{"compound": "reduced-density amorphous InGaZnO₄ (ρ = 5.24 g cm⁻³)", "system": "O atom (bonded to 1 In, 1 Ga and 1 Zn; 3.94 Å from the defect) at interstitial H (charge -1; as H on metal; nearest metals Ga at 1.6 Å, Zn at 1.7 Å, In at 3.3 Å, Ga at 3.4 Å and In at 3.4 Å)", "method": "HSE06 on r2SCAN geometries", "remark": "such values missed their lab check; a learned potential made the glass; usually not the lowest form at this charge", "quadrupole coupling C_Q of ¹⁷O [MHz]": 5.01}
{"compound": "amorphous indium gallium zinc oxide with an atomic ratio of In:Ga:Zn = 4:1:1", "system": "O atom (bonded to 2 In and 2 Zn at 2.04 to 2.28 Å), quenched, defect-free, sample ID 1", "method": "HSE06 on r2SCAN geometries", "remark": "such values missed their lab check; a learned potential made the glass", "quadrupole coupling C_Q of ¹⁷O [MHz]": 1.90}
{"compound": "amorphous indium gallium zinc oxide with an atomic ratio of In:Ga:Zn = 1:1:2", "system": "O atom (bonded to 2 Ga and 1 Zn; 2.83 Å from the defect) at an O vacancy holding one H (charge +1; as H on metal; the missing O was bonded to 1 Ga and 2 Zn; nearest metals Ga at 1.8 Å, Zn at 2.0 Å, Zn at 2.5 Å, Zn at 3.5 Å and Zn at 3.7 Å)", "method": "LAK on r2SCAN geometries", "remark": "such values missed their lab check; a learned potential made the glass", "quadrupole coupling C_Q of ¹⁷O [MHz]": 5.30}